First-principles data

| Crystal | System | Method | Remark | Fermi contact coupling A_iso of ¹⁷O [MHz] | Smallest-magnitude principal value of the ¹⁷O hyperfine tensor [MHz] | ¹⁷O hyperfine tensor eigenvalue of second-largest magnitude [MHz] | ¹⁷O HFC tensor principal value of greatest magnitude [MHz] |
|---|---|---|---|---|---|---|---|
| low-density a-InGaZnO4 model with ρ = 5.24 g·cm⁻³ | O atom (neighbours Zn at 2.05 Å (which has 4 O), Zn at 2.07 Å (3 O), In at 2.11 Å (5 O), In at 2.18 Å (6 O); 2.71 Å from the defect) at an O vacancy holding two H (charge +1; as two H on metals; the missing O was bonded to 2 Ga and 2 Zn; nearest metals Ga at 1.8 Å, Zn at 2.1 Å, Ga at 2.7 Å, Zn at 3.0 Å and Zn at 3.6 Å) | HSE06 on r2SCAN geometries | a learned potential made the glass; the structure isn't a minimum in HSE06; this form is never the stable one in HSE06 | -14.4 | -2.9 | -3.1 | -37.3 |